Computed values

tetragonal CaIn$_{2}$Zn in I4/mcm; r2SCAN+rVV10; net moment: 0.0 μB/atom
monoclinic In$_{2}$LiTi$_{3}$ in P2/m; r2SCAN meta-GGA; net moment: 0.0 μB/atom
SrHBr in P4/nmm; r2SCAN meta-GGA; net moment: 0.0 μB/atom
tetragonal Ga$_{2}$Te$_{4}$Zn in P$\bar{4}$2m; r2SCAN meta-GGA; net moment: 0.0 μB/atom
inverse perovskite OPbSr$_{3}$; r2SCAN+rVV10; net moment: 0.0 μB/atom
orthorhombic Br$_{2}$C$_{2}$Ir$_{2}$La$_{3}$ in Immm; r2SCAN+rVV10; net moment: 0.0 μB/atom
rhombohedral LiO$_{3}$Sb in R3c; r2SCAN meta-GGA; net moment: 0.0 μB/atom
Ti4Mo2TcCu in P4/mmm; GGA-PBE; net moment: 0.0 μB/atom
orthorhombic BiHHfNb$_{2}$ in Ama2; r2SCAN meta-GGA; net moment: 0.0 μB/atom
hexagonal BiMgNa in P6$_{3}$mc; r2SCAN+rVV10; net moment: 0.0 μB/atom
monoclinic Al$_{4}$O$_{7}$Sr in C2/c; r2SCAN+rVV10; net moment: 0.0 μB/atom
tetragonal O$_{5}$V$_{2}$ in P4/n; PBE0; net moment: 0.0 μB/atom
monoclinic CdInLiO$_{3}$ in C2/c; r2SCAN meta-GGA; net moment: 0.0 μB/atom
Tl2SrHfS4 in C2/c; r2SCAN+rVV10; net moment: 0.0 μB/atom
boron subarsenide (AsB$_{6}$); r2SCAN meta-GGA; net moment: 0.0 μB/atom
hexagonal Ga$_{2}$La in P6/mmm; GGA-PBE; net moment: 0.0 μB/atom
trigonal Be$_{3}$Li$_{2}$Si in P$\bar{3}$; r2SCAN meta-GGA; net moment: 0.0 μB/atom
monoclinic InS$_{4}$Ta$_{2}$ in Cm; r2SCAN meta-GGA; net moment: 0.0 μB/atom
monoclinic Br$_{2}$CaHgO in P2$_{1}$/m; r2SCAN+rVV10; net moment: 0.0 μB/atom
Fe3GaN in R-3m; r2SCAN meta-GGA; net moment: 0.0 μB/atom
monoclinic AsO$_{3}$Sb in Cc; rev-vdW-DF2; net moment: 0.0 μB/atom
monoclinic B$_{2}$C$_{4}$Ca$_{3}$N$_{4}$ in C2/m; r2SCAN+rVV10; net moment: 0.0 μB/atom
tetragonal Bi$_{4}$Hg$_{3}$Li$_{2}$Pb in P4mm; r2SCAN+rVV10; net moment: 0.0 μB/atom
orthorhombic Cs$_{2}$GeI$_{4}$ in Cmcm; GGA-PBE; net moment: 0.0 μB/atom